Formula, Space group, System, Method, Remark, Weakest principal silicon-29 hyperfine coupling [MHz], Median-magnitude eigenvalue of A(²⁹Si) [MHz], Largest-magnitude principal component of A(²⁹Si) [MHz]
diamond cubic Si, Fd-3m, "interstitial Ru atom (Ru_{i}), charge +1, spin 1/2, about D2d symmetry, nucleus: Si with 4 Si at 2.33 to 2.40 Å and 1 Ru at 2.44 Å, 2.44 Å from the atom with the most spin, mean of 4 alike", HSE06, the isotropic part lacks core polarization, 0.10, -0.67, -25.9